[transition-state theory on r2SCAN+rVV10 (no better than guessing on published processes)] bare Ru(0001) versus AlN(0001), with NH2 on three in four of the top Al atoms and NH3 on the rest, initial uptake of bis(ethylcyclopentadienyl)ruthenium after the inhibitor trimethoxy(propyl)silane (100 Pa; a full layer wherever it stays), precursor at 10 Pa (remark: this method missed its lab check on sticking probabilities; first steps on ideal surfaces, not a film's selectivity; this approach missed its lab check on selectivity; uptake on AlN may be too low; uptake on Ru(0001) is rough): base-10 logarithm of the uptake rate on Ru(0001) relative to AlN at 150 °C = 21.9, base-10 logarithm of the uptake rate on Ru(0001) relative to AlN at 250 °C = 17.5, base-10 logarithm of the uptake rate on Ru(0001) relative to AlN at 350 °C = 14.5